DFT-PBE gives rhombohedral LaYAl2O6 in R32, rhombohedral (-1.5% equibiaxial strain in (0001)) (remark: without LO-TO splitting) a highest-frequency Γ mode without LO–TO splitting of 758 1/cm.